Computed values

compound, case, theory, remark, Ni 2p3/2 core-level shift with respect to the substrate line [eV]
"clean (010)-oriented NiSi surface (Pnma convention, b shorter than a and c)", "surface Ni atom (bonded to 4 Si, and to Mg of the adsorbate; level with the adsorbate-free surface's top heavy atom) beside intact adsorbed MgCp2, coverage 0.89 per nm²", RPBE ΔSCF on r2SCAN+rVV10 geometries, "its lab check passed, but had no case like this; the thin slab distorts; the surface is metastable, as it has a lower form; partly dissociated, with a bond stretched by over 18%; at best metastable, as a reacted form is lower", -0.67